{"compound": "ScRh6SiP3", "space_group": "P-6, No. 174", "method": "DFT-r2SCAN", "resistivity times mean free path along worst axis [×10⁻¹⁶ Ω m²]": 26.2}